Simulation summary

Br6 In3 Np1 in P2_1/c
functional: r²SCAN+U
volume: 37.0 Å³ per atom

Be5 Pd1 in F-43m
functional: DFT-r2SCAN
volume: 8.9 Å³ per atom

Ca2 Ge1 Ni2 Si1 in P4mm
functional: DFT-r2SCAN
bulk modulus: 67 GPa

Br6 Sr1 Th1 in C2/m
functional: r²SCAN+rVV10
volume: 37.4 Å³ per atom

Cu1 Ge3 P4 in Pmn2_1
functional: DFT-r2SCAN
electrons per atom (filled shells, Cu 3d): 9.7
band centre from the Fermi level (filled shells, Cu 3d): -3.72 eV
electrons per atom (filled shells, Ge 4s): 1.3
band centre from the Fermi level (filled shells, Ge 4s): -10.47 eV
electrons per atom (filled shells, Ge 4p): 2.4
electrons per atom (filled shells, P 3p): 3.7

Al2 La1 Pd1 Pt2 in P-3m1
functional: DFT-r2SCAN
interband ε2 (3 eV): 8.2
interband ε2 (5 eV): 7.5

Ag5 Br8 Li1 in I-4
functional: r²SCAN+rVV10
permittivity at 633 nm (ε1): 1.8
permittivity at 633 nm (ε2): 0.76

Ag1 Cl8 Mn2 Sn1 in P2/m
functional: r²SCAN+U
nearest neighbours (Mn–Cl): 2.49 Å
nearest neighbours (Sn–Cl): 2.61 Å
nearest neighbours (Ag–Cl): 2.71 Å